alpha-quartz silicon(IV) oxide, Zr_Si-Hᵢ, charge 0, spin 1/2, about C1 symmetry, nucleus: O with 2 Si at 1.61 Å, 3.72 Å from the atom with the most spin by r2SCAN on HSE06 geometries (remark: this charge is never the stable one) => ¹⁷O CQ -5.41 MHz, Voronoi atomic spin population ρ 0.044 electrons
ordered Hf₀.₅Zr₀.₅O₂ (No. 7), C_O, polar orthorhombic phase, Hf and Zr in alternate (001) planes, charge +3, spin 1/2, on the O site with 2 Hf and 2 Zr at a mean 2.19 Å, about C1 symmetry, nucleus: O with 2 Zr at 2.12 to 2.30 Å and 2 Hf at 2.12 to 2.33 Å, 2.76 Å from the atom with the most spin by r2SCAN on HSE06 geometries (remark: the sign means little, as η is near 1) => ¹⁷O CQ 0.83 MHz
monoclinic HfO2 (P21/c), Ti on Hf's site, charge +1, spin 1/2, about C1 symmetry, nucleus: O with 1 Ti at 1.88 Å and 2 Hf at 2.16 to 2.21 Å, 2.6 Å from the atom with the most spin by r2SCAN on HSE06 geometries => ¹⁷O CQ -1.92 MHz, Voronoi atomic spin population ρ 0.103 electrons
alpha-Al2O3 (R-3c), Y on Al's site, charge +1, spin 1/2, about C1 symmetry, nucleus: O with 3 Al at 1.88 to 1.99 Å, with the most spin by r2SCAN on HSE06 geometries => ¹⁷O CQ -8.93 MHz, Voronoi atomic spin population ρ 0.547 electrons
c-diindium trioxide, Fe_In, charge 0, spin 5/2, on the In site with 6 O at a mean 2.19 Å, about C2 symmetry, nucleus: O with 1 Fe at 2.09 Å and 3 In at 2.16 to 2.24 Å, 2.09 Å from the atom with the most spin, mean of 2 alike by r2SCAN on HSE06 geometries => ¹⁷O CQ 1.83 MHz, Voronoi atomic spin population ρ 0.121 electrons
baddeleyite (zirconium(IV) oxide), Si_Zr, charge -1, spin 1/2, about C1 symmetry, nucleus: O with 3 Zr at 2.06 to 2.17 Å, 2.82 Å from the atom with the most spin by r2SCAN on HSE06 geometries => ¹⁷O CQ -0.99 MHz, Voronoi atomic spin population ρ 0.031 electrons
rutile (titanium(IV) oxide), V_Ti, charge 0, spin 1, about C1 symmetry, nucleus: O with 2 Ti at 1.79 to 1.81 Å, 2.45 Å from the atom with the most spin by r2SCAN on HSE06 geometries (remark: the state is in doubt) => ¹⁷O CQ -0.37 MHz, Voronoi atomic spin population ρ 0.032 electrons
indium gallium zinc oxide (No. 10), Co_Ga, Ga and Zn ordered in rows, charge 0, spin 2, about Cs symmetry, nucleus: O with 1 Ga at 1.88 Å, 2 Zn at 1.97 Å and 1 Co at 2.16 Å, 2.16 Å from the atom with the most spin by r2SCAN on HSE06 geometries (remark: the sign means little, as η is near 1) => ¹⁷O CQ -2.27 MHz